FeNiSb₂O₈ (No. 65) by SevenNet-0 (machine-learned potential) -> G_Hill 58.47 GPa, E_VRH 152.6 GPa, Voigt-Reuss-Hill Poisson ratio ν_VRH 0.305, longitudinal sound velocity vl (polycrystalline) 5.974 km/s, polycrystalline shear wave velocity 3.164 km/s, Debye temperature from elastic wave velocities 466.2 K
PtGeO (No. 29) by HSE -> calculated minimum direct band gap 2.083 eV
SO3 (R-3c) by r²SCAN -> second-order elastic constant C44 309.4 GPa, Voigt-Reuss-Hill Poisson ratio ν_VRH 0.086, longitudinal sound velocity vl (polycrystalline) 10.87 km/s, polycrystalline shear wave velocity 7.312 km/s, Debye temperature from elastic wave velocities 1204 K
ordered In₀.₅Ga₀.₅Sb₀.₇₅As₀.₂₅ (No. 160) by GGA-PBEsol -> formation energy -0.08 eV per atom